Simulation summary

TiFeIr6 (P-6m2) / DFT-r2SCAN (remark: not the ground state) / polycrystalline shear wave velocity 2.879 km s⁻¹ / elastic-constant Debye temperature T<sub>D</sub> 396.2 K
Y3SiN (Pm-3m) / SevenNet-l3i5 (machine-learned potential) / formation enthalpy -1.0 eV/atom
Hf<sub>3</sub>Ge<sub>2</sub> (P4/mbm), +4.5% shear strain between [001] and [110] / rev-vdW-DF2 / density of states within about 0.2 eV of the Fermi energy 0.707 states/eV per atom
Ir3Ag2Cu2 (I4mm) / vdW-DF3-opt2 / density of states within about 0.2 eV of the Fermi energy 0.731 states/eV per atom
Ca<sub>2</sub>RuCoSn<sub>4</sub> (Amm2), +1.5% biaxial strain in the (001) plane / DFT-r2SCAN / maximum distance from Ru to its first-shell neighbors 3.254 Å / strain along the (001) plane normal -1.066 %
CaRu<sub>2</sub>BPb<sub>2</sub> (P4/mmm) / BLYP / calculated bandgap energy 0.0 eV
ZnTe (I4/m) / DFT-HSE06 / calculated minimum direct energy gap 2.040 eV [experimental value: ZnTe (F-43m): band gap = 2.3 eV (bulk)]
LaNiO<sub>6</sub>I (P312) / CHGNet 0.3.0 (machine-learned potential) (remark: without LO-TO splitting) / highest optical phonon frequency at Γ 641 cm^-1